Simulation summary

## ordered Mg0.5Zn0.5O in P3m1, trigonal
DFT-PBE results
formation energy: -2.05 eV/atom

## hafnium silicate in Cmmm, orthorhombic, +3% [010]/[100] shear strain
SevenNet-l3i5 (machine-learned potential) results
energy relative to the unstrained cell: 1.981 meV/atom
shear stress: 2.049 GPa

## ordered In0.25Ga0.75Se in P3m1, trigonal
PBE+D3(BJ) results
electron effective mass: 0.09 m_e

## ordered Ca0.5Sr0.5O in P4/mmm, tetragonal
DFT-PBEsol results
remark: doubtful: the cell is unstable against strain in DFT
elastic constant C11: 255.2 GPa
elastic constant C12: 96.16 GPa
elastic constant C13: -23.50 GPa
elastic constant C33: 128.0 GPa
elastic constant C44: -28.56 GPa

## Ga2La in P6/mmm, hexagonal
DFT-PBEsol results
resistivity times mean free path, ρλ (in the basal plane): 15.42 10⁻¹⁶ Ω m²
resistivity times mean free path, ρλ (along c): 20.89 10⁻¹⁶ Ω m²

## ordered Ga0.25In0.75N in P-43m, cubic
SevenNet-l3i5 (machine-learned potential) results
bulk modulus: 138 GPa

## titanium monosilicide in Cmmm, orthorhombic
RPBE results
remark: without LO-TO splitting
highest zone-center phonon: 345 cm-1

## inverse spinel MgGa2O4 in Imma
DFT (LDA) results
theoretical band gap: 2.62 eV

## rock-salt ScBi in Fm-3m
DFT-PBE results
remark: without LO-TO splitting
highest zone-center phonon: 183 cm-1

## MnMgSe2 in P-3m1, trigonal
DFT-PBE results
remark: not the ground state
density: 4.767 g/cm³
mean distance to the nearest neighbour: 2.738 Å
lattice constant a: 3.864 Å
lattice constant c: 6.391 Å
mean distance from the Se site to its 6 nearest neighbours: 2.744 Å

## fluorite-type Ga2Au
DFT-PBE results
bulk modulus: 71 GPa

## InBN2 in C2/m, monoclinic
MACE-MPA-0 (machine-learned potential) results
remark: doubtful: it includes the strain energy of another functional's geometry
formation energy: -0.03 eV/atom